| Crystal | System | Method | Result |
|---|---|---|---|
| alpha-diarsenic tritelluride | interstitial silicon atom (Siᵢ) | r2SCAN+rVV10 | Si–As nearest-neighbour bond length for charge +2 2.39 Å |
| zincblende boron monoarsenide | silicon replacing boron (Si_B) | DD-RSH-CAM | Si–As nearest-neighbour bond length for charge +1 2.26 Å; Si off-site displacement, q = +1 0.02 Å |